Calculated properties

According to rev-vdW-DF2, *SiH$_2$OH → *SiHOH + *H on Mo$_5$Si$_3$(110) (Si-terminated) has a Si–H distance in the transition state, breaking bond of 1.86 Å, a magnitude of the imaginary frequency at the transition state in the rigid-slab approximation of 180 cm^-1, a Bader charge on the adsorbate in the transition state (net) of -0.08 e and a ΔE$_{ZPE}$‡ for the forward reaction of -0.07 eV.